| Compound | Functional | Remark | Result |
|---|---|---|---|
| single aluminum adatom at an A-type step, with its square microfacet, on Au(111) | transition-state theory on PBEsol with r2SCAN+rVV10's prefactor | the same calculation in r2SCAN+rVV10 missed its lab check on barriers; the adatom is metastable, as it's lower once it enters or rearranges the surface | adatom jump rate per path on the terrace at 25 °C 1.3e+11 s⁻¹ |
| a single Mn adatom at an A step (with a square microfacet) of Pd(111) | transition-state theory on PBEsol | the same calculation in r2SCAN+rVV10 missed its lab check on barriers; only a scale, as the barrier is under 3 kT | adatom jump rate per path on the terrace at 250 °C 2.5e+11 s⁻¹; adatom jump rate per path on the terrace at 400 °C 4.1e+11 s⁻¹ |